Computed values

Formula, Symmetry, Case, Functional, Remark, Result
orthorhombic Ag2 Ga1 Sn1 Sr1, "Imm2, No. 44", -, DFT-LDA, -, density of states within about 0.2 eV of the Fermi energy 0.489 states/eV per atom
orthorhombic Hg4 Mg1 S1 Te4, "Imm2, No. 44", -, PET-OMat-S (machine-learned potential), without LO-TO splitting, highest Γ-point phonon frequency 283 cm^-1
monoclinic Cl4 O1 Os1 Tl1, "C2/m, No. 12", -, DFT-LDA, -, density of states within about 0.2 eV of the Fermi energy 0.468 states/eV per atom
BaCaCd2Ag2, P-3m1, on the lattice of BaCaAu2Ag2, r2SCAN+SOC, -, density of states within about 0.2 eV of the Fermi energy 0.586 states/eV per atom
tetragonal Au1 Cu1 Zn4, "P4/mmm, No. 123", -, rev-vdW-DF2, -, density of states within about 0.2 eV of the Fermi energy 0.254 states/eV per atom
tetragonal Al2 Pt1 Ti1, "P4/mmm, No. 123", -, PET-OMat-S (machine-learned potential), -, compression modulus 131 GPa
tetragonal Ag2 Bi1 Ga1 Se4, "I-4, No. 82", -, MACE-MPA-0 (machine-learned potential), -, V/N 29.3 Å³/atom
tetragonal Ca1 La1, "P4/nmm, No. 129", -, revTPSS, -, density of states within about 0.2 eV of the Fermi energy 1.251 states/eV per atom
tetragonal As1 B2 P1, "I-42d, No. 122", uniaxially strained by -1.5% along [110], r2SCAN+D3(BJ), -, εs 9.2
orthorhombic Fe2 Ir1 Pb4 Ru1 Sr2, "C222, No. 21", -, DFT (PBEsol), -, formation energy 0.17 eV atom⁻¹
rhombohedral Ca1 In2 O6 Ti1, "R3, No. 146", -, MACE-MPA-0+D3(BJ) (machine-learned potential), -, formation energy -2.50 eV atom⁻¹
cubic B1 Nb2 Ru6, "Fm-3m, No. 225", -, DFT (PBEsol), -, bulk resistivity at room temperature 19.7 μΩ cm